At the DFT (r2SCAN) level, RbVB2O6 [Cc] shows a density of 3.19 g/cm³, an energy above competing phases of 21 meV/atom and a cohesive energy of 6.00 eV/atom.
At the r²SCAN+rVV10 level, PbS3 [P-421m] shows a volume of 22 Å³/atom.
At the DFT (PBEsol) level, LiRh3H8 [Pm-3m] shows a density of 6.75 g/cm³ and a states at Fermi level of 0.34 per eV per atom.
At the DFT (r2SCAN) level, VWRe [P4mm] shows a formation energy of -0.2 eV/atom.